Simulation summary

Within r2SCAN-D4//ωB97X-D3(BJ), the gas-phase dissociation Ti(NMe2)3 → Ti(NMe2)2 + NMe2 (remark: not checked against measurements) is found to have an energy required to break the bond at T = 0 K of 3.41 eV.

Within r2SCAN-D4//ωB97X-D3(BJ), the removal of one oxygen atom from an isolated WO₂(NH₂) molecule to leave WO(NH₂) (remark: not checked against measurements) is found to have an energy required to break the bond at T = 0 K of 7.69 eV.

the gas-phase dissociation Mo(EtCp)2H2 → Mo(EtCp)2H + H was studied in PBE0-D3(BJ)//ωB97X-D3(BJ) (remark: not checked against measurements), where its energy required to break the bond at T = 0 K equals 2.69 eV.

Within PBE0-D3(BJ)//ωB97X-D3(BJ), the gas-phase dissociation GeF2Cl2 → GeF2Cl + Cl (remark: not checked against measurements) is found to have an energy required to break the bond at T = 0 K of 3.86 eV.

Within CCSD(T)//ωB97X-D3(BJ), the gas-phase dissociation PH(iPr) → P(iPr) + H (remark: not checked against measurements) is found to have an energy required to break the bond at T = 0 K of 3.20 eV.

the gas-phase dissociation TiF4(PMe3) → TiF4 + PMe3 was studied in ωB97M-V//ωB97X-D3(BJ) (remark: not checked against measurements), where its energy required to break the bond at T = 0 K equals 0.64 eV.

the removal of one chlorine atom from an isolated InCl₂(NH₃) molecule to leave InCl(NH₃) was studied in ωB97M-V//ωB97X-D3(BJ) (remark: not checked against measurements), where its energy required to break the bond at T = 0 K equals 2.33 eV.

Within CCSD(T)//ωB97X-D3(BJ), the removal of one fluorine atom from an isolated CHFBr molecule to leave CHBr (remark: not checked against measurements; a ground state's spin is unsure; spin-contaminated) is found to have an energy required to break the bond at T = 0 K of 4.77 eV.

the gas-phase dissociation MoO2Me → MoO2 + CH3 was studied in CCSD(T)//ωB97X-D3(BJ) (remark: not checked against measurements; some of this molecule's thresholds have a large triples correction), where its energy required to break the bond at T = 0 K equals 3.02 eV.

Within CCSD(T)//ωB97X-D3(BJ), the gas-phase dissociation ZrCp → Zr + Cp (remark: not checked against measurements; a ground state's spin is unsure; an atom's spin-orbit lowering may be too small) is found to have an energy required to break the bond at T = 0 K of 4.03 eV.

the gas-phase dissociation ZnEt(SiMe3) → ZnEt + SiMe3 was studied in r2SCAN-D4//ωB97X-D3(BJ) (remark: not checked against measurements), where its energy required to break the bond at T = 0 K equals 2.64 eV.

the gas-phase dissociation C3H8 → nPr + H (parent molecule: propane) was studied in B2GP-PLYP-D3(BJ)//ωB97X-D3(BJ) (remark: not checked against measurements), where its energy required to break the bond at T = 0 K equals 4.20 eV.